Computed values

Task: estimate the HSE06 on r2SCAN geometries result for an O atom (bonded to 1 In, 2 Ga and 1 Zn at 1.92 to 2.25 Å) in amorphous InGaZnO4 quenched at 3 K/ps (sample 8, generated by quenching, no defect introduced) (remark: such values missed their lab check; a learned potential made the glass).
Answer: quadrupole coupling C_Q of ¹⁷O -1.73 MHz